Crystal & Symmetry & Case & Method & a [Å] & c-axis lattice parameter [Å] & Density [g/cc] & Average nearest-neighbor distance ⟨d$_{NN}$⟩ [Å] \\
\hline
tetragonal Ba$_{2}$FeNbO$_{6}$ & P4/mmm, no. 123 & P4/mmm-ordered, unlike-pair fraction 67% & PBEsol & 4.037 & 8.006 & 6.610 & 2.156 \\